DFT results

With rev-vdW-DF2, we obtain for Ru(10-11) with adsorbed CH3C(C)C(C)CH3 a minimum adsorbate–surface C–Ru distance of 2.08 Å and a largest C-C bond length inside the adsorbate of 1.50 Å.